- ordered ZnS0.625Te0.375 in No. 156: r2SCAN+D3(BJ) energy of formation -0.8 eV per atom
- diamond (carbon), uniaxially strained by +2.4% along [111], zero transverse strain: r²SCAN static permittivity 6 [measured: unstrained C (diamond, Fd-3m): static permittivity 5.5 (298 K)]
- SnMo3 in No. 123: r²SCAN (remark: without LO-TO splitting) top optical phonon 254 cm⁻¹
- NiPd2RuGe2 in No. 115, uniaxial strain ∥ [001]: +1.5%: HSE06 volume 14 Å³ per atom
- ordered Rb0.5K1.5S in No. 115: MACE-MPA-0 (machine-learned potential) lowest optical phonon at the zone centre (negative if imaginary) 50.58 cm⁻¹
- SrGeTeO6 in No. 149: r2SCAN+D3(BJ)-ATM (remark: without LO-TO splitting) top optical phonon 719 cm⁻¹
- CrP2 in P63/mmc: optB88-vdW+U elastic constant C33 424.8 GPa, elastic constant C44 88.13 GPa, Poisson's ratio (Hill average) 0.331, longitudinal speed of sound in a polycrystal 6.806 km/s, transverse speed of sound in a polycrystal 3.421 km/s, elastic Debye temperature 465.3 K
- TaCo2P2 in P-3m1: PBEsol elastic constant C33 355.0 GPa, elastic constant C44 121.2 GPa, Drude plasma energy (mean over directions) 4.257 eV, Drude plasma energy (in the basal plane) 3.986 eV, Drude plasma energy (along c) 4.754 eV, resistivity times mean free path, ρλ (mean over directions) 12.22 10⁻¹⁶ Ω m²